We ran r2SCAN on BaSnO2S (P4/mmm) (at 8 GPa) and found that its calculated electronic band gap is 0.00 eV. When P3N5 (amorphous) is measured, the optical gap is 5.1 eV (film, approximate value). We ran PBE+D3(BJ) on gamma-P3N5 (Imm2) and found that its calculated electronic band gap is 2.57 eV. We ran LDA on Pb2Lu (I4/mmm) and found that its calculated electronic band gap is 0.00 eV. When In2AsAlN4 (I-42m) is calculated with PBE, the calculated electronic band gap is 0.00 eV. We ran rev-vdW-DF2 on SnHfS3Se (P3m1) (+2.4% uniaxial strain along [1-100]) and found that its calculated electronic band gap is 0.47 eV. We ran SCAN on VHfO4 (Cmmm) and found that its calculated electronic band gap is 0.47 eV. We ran LDA on Al2InYO6 (R32) (on the lattice of LaYAl2O6) and found that its calculated electronic band gap is 2.13 eV. When Al2PAs (P3m1) is calculated with GW (G0W0@LDA), the calculated electronic band gap is 2.23 eV. When Al4Se3S (P3m1) (-1% uniaxial strain along [11-20]) is calculated with HSE06, the calculated electronic band gap is 1.78 eV. When an atomically thin sheet of arsenic tritelluride (+2.4% biaxial strain in its plane) is calculated with HSE06@PBE, the calculated electronic band gap is 0.78 eV. When Al4Te2SeS (P3m1) is calculated with HSE06@PBE, the calculated electronic band gap is 1.53 eV. We ran LDA on 2H delafossite copper indium oxide and found that its calculated electronic band gap is 0.19 eV. We ran PBEsol on SnHfO4 (P4/mmm) and found that its calculated electronic band gap is 0.78 eV. We ran GFN1-xTB (tight binding) on SiGe7 (P-43m) (-1.5% biaxial strain in the (001) plane, other dimensions held) and found that its calculated electronic band gap is 0.17 eV. In experiments on In2O3 (cubic, Ia-3), the band gap is 2.8 eV. We ran GW (G0W0@PBE) on indium(III) oxide (P-3m1) and found that its calculated electronic band gap is 0.93 eV. When Li3SI (R3) is calculated with GW (G0W0@PBE), the calculated electronic band gap is 5.07 eV.